According to DFT-r2SCAN, CmZnAsO (P4/nmm) has a density of 9.36 g/cm³, an energy above competing phases of -91 meV/atom and a cohesive energy of 4.67 eV/atom.
At the DFT-r2SCAN level, the (0001) surface of Nd4Ti3O12 (R-3) shows a surface energy of 1.06 J/m2.
According to DFT-r2SCAN, SmAg2Ge2 (I4/mmm) has an energy of formation of -0.45 eV/atom.
At the r2SCAN+rVV10 level, CaAlGeH (R-3m) shows a volume of 18.1 Å³/atom.
According to DFT-r2SCAN, ThAuPb (F-43m) has a net moment of 0.00 μB/atom.
At the DFT-r2SCAN level, LiY2Rh3 (20-25) (R-3m) shows a surface energy of 1.43 J/m2.
At the DFT-r2SCAN level, DyCoSi3 (101) (I4mm) (NSP calculation) shows a surface energy of 1.54 J/m2.
According to DFT-HSE06, 3-fold coordinated VO in HfO2 for Δμ(O) = −3 eV has a depth of the first electron of 2.10 eV, a relaxation energy of the first electron of 1.28 eV, a correlation energy U of 0.515 eV and a binding energy of 0.000 eV.